We ran r2SCAN+rVV10 on tetragonal Co2(PO4)F [I41/amd] and found that its energy relative to competing phases is 8 meV atom⁻¹. When trigonal Bi2Ge2Te5 is calculated with r2SCAN+D4, the crystal density is 7.08 g cm⁻³. In the lab, it shows a density of 7.244 g/cm³ (trigonal, from X-ray cell). When rhombohedral Pr3SbTe3 [R3c] is calculated with DFT (PBE), the crystal density is 6.95 g cm⁻³ and the energy relative to competing phases is 5 meV atom⁻¹. We ran DFT (r2SCAN) on Sr2LuVO6 [Cmc21] and found that its formation energy per atom is -3.22 eV atom⁻¹. When monoclinic Ba2Cd2As3 [C2/m] is calculated with HSEsol, the magnetic moment per atom is 0.00 Bohr magnetons per atom. When tetragonal Cs7Ni2F11 [I4/mmm] is calculated with DFT (PBEsol), the crystal density is 5.13 g cm⁻³. When orthorhombic LaAl [Cmcm] (NSP calculation) is calculated with DFT (r2SCAN), the calculated electronic band gap is 0.00 eV. When NaSbO [P21/m] is calculated with DFT (r2SCAN), the magnetic moment per atom is 0.00 Bohr magnetons per atom.